Calculated properties

Crystal, Symmetry, Case, Theory, Remark, Magnetization M [μ_B/atom]
rhombohedral FeRh4Si2, No. 166, "(10-11)-oriented surface, 3.5 Å thick", vdW-DF-C09, -, 0.66
orthorhombic Mn2Ge, No. 69, -, DFT (PBEsol), -, 1.28
UCu2Si2, I4/mmm, "(100) surface, 7.8 Å film", DFT-LDA, -, 0.49
trigonal TiMn2O6, No. 162, "(10-10)-oriented surface, 8.3 Å thick", r2SCAN meta-GGA, not the ground state, 0.67
tetragonal Rb2NaMnF6, No. 139, "(100)-oriented surface, 8.8 Å thick", r2SCAN+rVV10, -, 0.40
monoclinic Co3PtCu8Al2, No. 6, -, DFT (PBEsol), -, 0.33
Zr5Fe4Co, P4/mmm, "(110) surface, 6.6 Å film", r2SCAN meta-GGA, -, 0.54
MnPdTe4, -, "(010)-cut slab, ~8 Å slab cut parallel to {11-20} of the hexagonal parent structure, with Ni occupying the outermost Mn sites", HSE06 hybrid DFT, -, 0.29